C49 HfGe2
functional: rVV10
DOS within ~0.2 eV of E_F: 0.290 states/eV per atom

SrIrCoSi2 (space group I-4m2), (100) surface, 8.0 Å film
functional: optB88-vdW
DOS within ~0.2 eV of E_F: 0.490 states/eV per atom

Ir2Fe (space group P-3m1)
functional: r²SCAN
DOS within ~0.2 eV of E_F: 0.856 states/eV per atom
mean Fermi velocity ⟨v_F⟩: 4.876 10⁵ m/s
spin polarisation near the Fermi level: -16.37 %
largest atomic spin magnetic moment: 3.036 μ_B

Heusler AlCo2Ti (110) surface (space group Fm-3m), film 6.1 angstroms in thickness
functional: PBEsol
DOS within ~0.2 eV of E_F: 0.741 states/eV per atom
largest atomic spin magnetic moment: 0.000 μ_B